First-principles data

When Mg2InTaO6 (space group R3) is calculated with HSE06 hybrid DFT, the minimum vertical separation between the two lowest conduction bands near the CBM (HSE06, up to 5 eV) is 0.79 eV.
We ran HSE06 hybrid DFT on TlY3O6 (space group Ia-3) (carriers: electrons) and found that its minimum vertical separation between the two lowest conduction bands near the CBM (HSE06, up to 5 eV) is 2.08 eV.